Calculated properties

According to DFT (r2SCAN), NiAl (CsCl prototype), Σ3 (112)[1-10] symmetric tilt grain boundary, Al on Ni site (Ni site at 2.4 Å from the GB plane, 1 antisite/0.80 nm²) (remark: not checked against measurements) has a bulk-to-segregation-site energy difference for the solute, substitutional in bulk NiAl as reference (negative = exothermic segregation) of 0.08 eV.

According to DFT (r2SCAN), Si substituting for Al at the coincidence interface of NiAl(110) with Si-terminated 3C-SiC(111) (solute occupying the most compressed Al site, one per 1.16 nm², surface cells matched 10:14, rotated by 10.9°, SiC strained 1.4% and -0.6%) (remark: not checked against measurements; an idealized interface, with no sites tried inside the SiC) has a bulk-to-segregation-site energy difference for the solute, substitutional in bulk NiAl as reference (negative = exothermic segregation) of -0.13 eV.

According to DFT (r2SCAN), Mn substituting for Al at the coincidence interface of NiAl(110) with O-terminated α-quartz SiO2(0001) (substituting for Al 0.9 Å from the interface plane, one solute atom per 1.74 nm², matched at 15:8 surface cells, rotated by 30°, SiO2 strained by 2.9% and 0.8%) (remark: not checked against measurements; an idealized interface, with no sites tried inside the SiO2; the partner has distorted) has a bulk-to-segregation-site energy difference for the solute, substitutional in bulk NiAl as reference (negative = exothermic segregation) of -0.48 eV.